DFT results

We ran ωB97M-V/SMD//B3LYP-D4 on Si-Ge bond breaking by F⁻(aq) in SiGe modeled as a Si(SiH3)2(OH)-GeH3 cluster (3 further explicit waters, etchant at 1 mol/L, associative path) (remark: this method missed its lab check; a lower path may exist; ωB97M-V's barriers for Ge and SiGe are far above those from measured etch rates) and found that its largest free energy barrier at 25 °C measured from the reactants or any preceding minimum is 46.0 kJ/mol, its log10 of the pseudo-first-order Eyring rate constant per bond in s⁻¹ at 25 °C and 1 mol/L etchant is 4.7 and its decimal logarithm of the second-order Eyring rate coefficient per bond in dm³ mol⁻¹ s⁻¹ at 25 °C and infinite dilution is 4.7.
When the Ta_{Hf}-N_{i} associate in monoclinic hafnium oxide (charge -3, spin 1/2, about C1 symmetry, nucleus: Ta with 6 O at 1.98 to 2.33 Å and 1 N at 2.10 Å, part of the defect and with the most spin) is calculated with r2SCAN on HSE06 geometries (remark: transition-metal guests' couplings missed their lab check; the orbital term is left out, and may be large; the isotropic part lacks core polarization; in a test radical the isotropic part was over 25% off the all-electron value), the tantalum-181 axial hyperfine constant (A∥ − a)/2 is 43.9 MHz.
When the Al_{Ga}-F_{i} associate in IGZO [P2/m, #10] (with its cations ordered, net spin 1 μB at charge 0 and 0 μB at charge -1) is calculated with DD-r2SCAN + one-dimensional multiphonon theory with HSE06 coupling (remark: the carrier changes its orbital on the way; depends on where the coupling is taken; such values missed their lab check badly, and real capture can be far faster), the direct NMP electron capture cross section, 300 K, charge state 0 is 1.9e-18 cm².
When the point defect S_{P} in gallium aluminum phosphide (GaAl3P4) [P-43m, #215] (an ordered alloy) is calculated with r²SCAN, the Bader charge of the S atom in charge state +1 is -1.51 e.